Calculated properties

With HSEsol, we obtain for Mg<sub>2</sub>HfGeO<sub>6</sub> (R3, #146) a calculated VBM–CBM gap of 6.11 eV.

With WC, we obtain for ruthenium dioxide (RuO<sub>2</sub>) (Fm-3m, #225) (at 3 GPa) a calculated VBM–CBM gap of 0.65 eV. Measurements on RuO2 (phase not stated) at ambient pressure find a band gap of 0 eV (metallic, no gap).

Calculations on ordered BeCdSe<sub>0.5</sub>Te<sub>1.5</sub> (C2, #5) with HSE06 yield a calculated VBM–CBM gap of 2.43 eV.

Calculations on Al<sub>3</sub>PAsSb (Cm, #8) (+4.5% biaxial strain in the (001) plane) with GW (G0W0@PBE) yield a calculated VBM–CBM gap of 1.40 eV.